crystal, space group, system, method, remark, result, measured
rhombohedral titanium tribromide, R-3, -, rev-vdW-DF2, has imaginary modes; open d shells are described poorly without a U, energy of a P-1 polymorph relative to this structure 0.011 eV atom⁻¹, -
a-InGaZnO4 at a low density of 4.75 g/cm³, -, "O atom (bonded to 1 In, 1 Ga and 1 Zn; 2.89 Å from the defect) at interstitial H (charge +1; as a hydroxyl; nearest metals Zn at 2.4 Å, Ga at 2.5 Å, Ga at 2.6 Å, In at 2.8 Å and In at 3.0 Å)", HSE06 on r2SCAN geometries, such values missed their lab check; a learned potential made the glass; includes a lasting rearrangement of the glass, ¹⁷O QCC (C_Q) 5.87 MHz, -
tetragonal LuNiBC, P4/nmm, cell and coordinates from the r²SCAN meta-GGA, r2SCAN with spin–orbit coupling, -, Sharvin conductance per unit area through the (001) plane 0.347 ×10¹⁵ S/m²; Sharvin conductance per unit area through the (100) plane 0.284 ×10¹⁵ S/m²; Sharvin conductance per unit area through the (110) plane 0.310 ×10¹⁵ S/m²; Sharvin conductance per unit area through the (101) plane 0.304 ×10¹⁵ S/m²; Sharvin conductance per unit area through the (111) plane 0.315 ×10¹⁵ S/m², -
4H-silicon carbide, -, "substitutional boron on the carbon site neighboring substitutional chlorine on the carbon site, 4H polytype, charge +2, Cs symmetry, local vibrational mode: the only one, mainly a stretch of Si-B", HSE06 at r2SCAN's lattice, may lie within the host's longitudinal optical band, harmonic vibrational wavenumber 994 cm⁻¹, -
amorphous SiO2 with 4.1 OH per nm², -, "reaction O-H* + SiHCl3 → O-SiHCl2* + HCl, 1.45 nm² cell", rev-vdW-DF2//r2SCAN+rVV10, not checked against measurements; one patch of a glass that a learned potential made; the reference surface relaxed to a lower form; the slab has a lower form, ΔEr for forming the adsorbed products from the non-interacting reactants -0.60 eV; overall energy change of reaction from isolated reactants to isolated products -0.24 eV; reaction energy for desorption of the gaseous product 0.36 eV, -
a-InGaO (In:Ga = 3:1), -, "In atom (bonded to 6 O at 2.10 to 2.30 Å), pristine, quenched model 2", r2SCAN, "such values missed their lab check, which had only other elements; a learned potential made the glass", C_Q (e²qQ/h) of ¹¹⁵In -168 MHz; quadrupole asymmetry parameter η 0.85, -
V6O13, C2/m, -, rev-vdW-DF2, not checked against measurements; open d shells are described poorly without a U, E_form -2.49 eV atom⁻¹, formation enthalpy -2.4223 eV/atom (298 K)
baddeleyite-type hafnium oxide, -, "substitutional lanthanum on the hafnium site neighboring a hydrogen interstitial defect, total spin moment of 1 μB in the -1 charge state and 0 μB in the -2 charge state, with a metastable structure in the -1 charge state", DD-r2SCAN, one charge is never the lowest (negative U), "generalized coordinate change ΔQ, charge states -1/-2 4.91 amu^½ Å; ΔR_max between charge states -1 and -2 0.56 angstrom", -
a-InZnO (In:Zn = 1:5), -, "Zn atom (neighbours O at 2.06, 2.07, 2.07, 2.11 and 2.23 Å; nearest metal Zn at 2.81 Å; 4.23 Å from the defect) at an O vacancy (charge +1; the missing O was bonded to 3 In; nearest metals In at 2.0 Å, In at 2.0 Å, In at 2.2 Å, Zn at 3.2 Å and Zn at 3.2 Å)", LAK on r2SCAN geometries, not checked against measurements; a learned potential made the glass; it may ionize in a larger cell; the isotropic part lacks core polarization; this form is never the stable one in HSE06, A_iso(⁶⁷Zn) 7.8 MHz; ⁶⁷Zn HFC tensor principal value of least magnitude 7.1 MHz; zinc-67 principal hyperfine parameter A of intermediate magnitude 7.4 MHz; largest-magnitude ⁶⁷Zn A-tensor principal component 9.0 MHz, -
polar Pca2₁ ZrO2 with cation-site Gd and anion-site F fractions of 6.25% and 3.12% respectively, -, "stress-free, Zr30Gd2O62F2 SQS supercell, one configuration", PBEsol, not checked against measurements, mean electronic dielectric constant 5.38, -
beta-Si3N4, P63/m, "Mg on Si's site next to interstitial O, in its lowest form at each charge", r2SCAN, not checked against measurements, "(-/2-) CTL above the VBM 1.12 eV; dε(-1/-2)/dP, referenced to the VBM -5 meV/GPa; d[EC − ε(-1/-2)]/dP 19 meV/GPa", -
bare Mo(110), -, "reaction [C4H9O3P]H* + Hf(NMe2)4 → [C4H9O3P]Hf(NMe2)3* + HNMe2 (Hf(NMe2)4 = tetrakis(dimethylamido)hafnium) at a full inhibitor layer of butylphosphonic acid (bound by BuPO3H2 → PC4H10O3* + ½ H2; 5.9 per nm²), 1.54 nm² cell", rev-vdW-DF2//r2SCAN+rVV10, "not checked against measurements; from a constrained structure, not a true saddle", ETS relative to the separated reactants 5.40 eV; energy barrier with respect to the adsorbed state 5.88 eV, -
gas-phase reaction PH2(NEtMe) → PH3 + MeN=CHMe, -, -, ωB97M(2)//PBE0-D3(BJ), not checked against measurements, enthalpy change of the reaction at 298 K 59.6 kJ/mol, -
"TiSi2(001) (Strukturbericht C54, clean surface)", -, "C atom (bonded to H, 2 C and Ru, and to Ti of the surface; C-C 1.49 Å, C-Ru 2.23 Å, C-surface Ti 2.39 Å) of intact adsorbed RuCp2, coverage = 0.64/nm2", r2SCAN+rVV10, "the thin slab distorts; the surface is metastable, as it has a lower form; partly dissociated, with a bond stretched by over 18%", bond distance R(C–H) 1.15 angstrom; vertical offset Δz from the highest non-H atom of the pre-adsorption surface 2.4 angstrom, -
aqueous oxidation of the Si-H bond of Si(SiH3)3-H (a cluster model of silicon) by H2O2 with NH3, -, "3 additional explicit water molecules, 1 M preassociated etchant, stepwise oxidation", ωB97M-V/SMD//B3LYP-D4, "this method missed its lab check; probably too high, as this functional overestimates saddles with a long O-O bond", "gas-phase electronic term ΔE‡_gas of the Gibbs energy of activation at 25 °C 81.6 kJ/mol; implicit-solvent correction to the activation free energy at 25 °C -6.9 kJ/mol; ΔZPE term of the free-energy barrier ΔG‡ at 25 °C 0.2 kJ/mol; thermal enthalpy contribution to the Gibbs free energy of activation at 25 °C 1.5 kJ/mol; entropic component of the activation free energy (−TΔS, 25 °C) 51.9 kJ/mol", -
Ca-alloyed RP Sr3Ti2O7 (1 Sr → Ca per 2 f.u.), -, "stress-free, space group P1, the ideal Ruddlesden-Popper cell's axes a ≤ b, single domain at 0 K and fixed strain", PBEsol, "the same calculation in r2SCAN+rVV10 missed its lab check; the cell is polar, so this may be a frozen ferroelectric's response", "effective k value along a over ±1 MV/cm 132; field-induced polarization along a at 1 MV/cm (stiffer sense) 10.62 μC/cm2; energy storage density at 1 MV/cm along the a axis, in the stiffer sense 4.61 J/cm³; dielectric polarisation induced along a by a 1 MV cm⁻¹ field in the higher-permittivity sense 12.56 μC/cm2; energy-storage density W at E = 1 MV/cm (E ∥ a, softer sense) 5.50 J/cm³", -